Compound; Symmetry; System; Functional; Remark; Result
PdAg2; No. 139; -; r2SCAN+SOC; -; cell volume per atom 16 Å³ per atom
Sc6WSb2(10-10) surface; No. 189; 13.1 Å thick film; r²SCAN; -; "mean nearest-neighbour distance 2.864 angstrom; film thickness t from the outermost nuclear positions 11.20 angstrom; shortest interatomic distance 2.733 angstrom"
AsSeCl; No. 12; neutral Se vacancy (V_Se), 36 atoms per supercell; rVV10; -; "avg. 1NN radial relaxation around the defect (+ outward, − inward) -0.177 angstrom; maximum host-atom displacement 0.468 angstrom"
NaCaP; F-43m; -; PBEsol; -; lowest q = 0 optical phonon frequency ν_opt (minus sign if imaginary) 201.3 cm-1
Na2MnGeO4; No. 7; Mn-site Fe (Fe_Mn), 1 out of 4; PBEsol; -; substitutional energy 1.1 eV
La2CoSi; No. 160; -; PBEsol; -; "N(E) within ~0.2 eV of EF 1.039 states/eV per atom; average vF 2.209 10⁵ m/s; second-order elastic constant C11 44.39 GPa; second-order elastic constant C12 52.32 GPa; second-order elastic constant C13 11.54 GPa; second-order elastic constant C33 40.89 GPa"
KLiCu2Cl4(001) surface; No. 23; 12.0 Å thick film; LDA; -; ionization potential (IP) 5.5 eV
ordered Sn0.1875Ge0.75Si0.0625; No. 156; neutral interstitial F atom (F_i), 48 atoms per supercell; vdW-DF-cx; doubtful; "total spin magnetic moment of the cell 0.000 μ_B; highest spin magnetic moment among all atomic sites 0.000 μ_B"
Cu2MnGaSe4; No. 121; -; HSE06; -; highest spin magnetic moment among all atomic sites 4.309 μ_B
Hf3C2Sn; P63/mmc; neutral C vacancy, 36-atom cell, from the pure elements; r²SCAN; -; energy of formation 3.3 eV
CdGaNO; No. 29; -; SevenNet-l3i5 (machine-learned potential); -; lowest q = 0 optical phonon frequency ν_opt (minus sign if imaginary) 71.58 cm-1
InAlS3; No. 36; nanosheet, number of layers: 1; TM; -; ionization potential (IP) 6.9 eV
ordered Mg0.75Zn0.25Se; No. 215; Se-site Sb (Sb_Se), 1 out of 16; PBEsol; -; "total spin magnetic moment of the cell 1 μ_B; highest spin magnetic moment among all atomic sites 0.254 μ_B"
ordered Ga0.4Al0.6; No. 166; Al-site Sn (Sn_Al) (next to 6 Al and 6 Ga), 1 out of 21; HSE06; -; N(E) within ~0.4 eV of EF 0.334 states/eV per atom
L12 TiCo3; Pm-3m; -; PBEsol+DMFT; -; "largest long-lived d-shell local moment in the paramagnetic state 0.370 μ_B; largest equal-time local magnetic moment of any d shell 1.615 μ_B"
K2SCl6; No. 225; neutral Cl vacancy (V_Cl), pure-element reservoirs, 36-atom supercell; SevenNet-0 (machine-learned potential); -; energy of formation 0.4 eV
Hf2MnCo3; R-3m; Ru substituting for Co, 1 in 12; HSE06; doubtful; total spin magnetic moment of the cell 24.24 μ_B
HgGeSe; No. 156; -; PBEsol; -; "lattice parameter along the a axis 3.832 angstrom; length of lattice vector c 5.497 angstrom"
Ta2Nb2Pt5; Immm; -; PBEsol; -; "N(E) within ~0.4 eV of EF 0.900 states/eV per atom; enthalpy of mixing ΔH_mix from the I4/mmm end members Ta4Pt5 and Nb4Pt5 -1.814 meV per atom"
ZrTi3C3N; No. 160; neutral Zr vacancy (V_Zr), pure-element reservoirs, 32-atom supercell; PET-OMat-S (machine-learned potential); -; energy of formation 6.1 eV
Sn2Sb2Se5; P-3m1; neutral Sb vacancy, 36-atom cell; HSE06; -; "theoretical largest eigenvalue gap in the neighborhood of the Fermi level 0.379 eV; theoretical E_gap (HOMO-LUMO) 0.000 eV"
TiCo6Al5; No. 65; neutral Al vacancy (V_Al) (site 2 of 3), 36 atoms per supercell; HSE06; -; N(E) within ~0.4 eV of EF 0.257 states/eV per atom
LiLa2SbO6(010) surface; No. 14; 5.7 Å thick film; HSE06; -; theoretical direct gap Eg,dir 3.999 eV
KLa2TaO6; No. 12; O-site S (S_O) (site 1 of 4), 1 out of 24; HSE06; -; "theoretical largest eigenvalue gap in the neighborhood of the Fermi level 4.457 eV; theoretical E_gap (HOMO-LUMO) 4.457 eV"